First-principles data

Formula & Space group & Theory & Remark & Energy of mixing ΔE_mix (reference states: LiNbO3 and NaNbO3, both in space group R3c) [meV atom⁻¹] \\
\hline
NaLiNb2O6 & R3 & DFT (PBE) & doubtful: it includes the strain energy of another functional's geometry & 15.71 \\